Calculated properties

According to MACE-MPA-0+D3(BJ) (machine-learned potential), trigonal Zn3HgCd2S6 in No. 156 has an enthalpy of formation of -0.66 eV/atom.
According to GGA-PBEsol, TaNbV2O10 in Pm has an enthalpy of formation of -2.52 eV/atom.
According to PBE+D3, tetragonal GaIn3P2As2 in No. 115 has an enthalpy of formation of -0.28 eV/atom.
According to PBE+U, BaV6O16 in Amm2 has an enthalpy of formation of -2.33 eV/atom.
At the PBE+U level, GdAg3Al7 in R-3c shows an enthalpy of formation of -0.20 eV/atom.
According to GGA-PBE, trigonal ScAuSe2 in No. 156 (remark: doubtful: it includes the strain energy of another functional's geometry) has an enthalpy of formation of -0.91 eV/atom.
At the GGA-PBEsol level, LaSc2LuO6 in R32 (remark: doubtful: it includes the strain energy of another functional's geometry) shows an enthalpy of formation of -3.50 eV/atom.
According to r²SCAN, trigonal KRbGeF6 in No. 156 (remark: doubtful: it includes the strain energy of another functional's geometry) has an enthalpy of formation of -2.98 eV/atom.
At the rev-vdW-DF2 level, rhombohedral Sc3BiSe2Te4 in No. 160 shows an enthalpy of formation of -1.08 eV/atom.
According to LDA, TaNbCr2Al2C2 in P3m1 has an enthalpy of formation of -0.35 eV/atom.
According to GGA-PBEsol, orthorhombic In8CdAu in No. 21 has an enthalpy of formation of -0.03 eV/atom.
At the GGA-PBE level, hexagonal SiC in No. 194 (remark: doubtful: it includes the strain energy of another functional's geometry) shows an enthalpy of formation of 0.52 eV/atom. Measurements on SiC (phase not stated) find a formation enthalpy of -65.3 kJ/mol (298 K).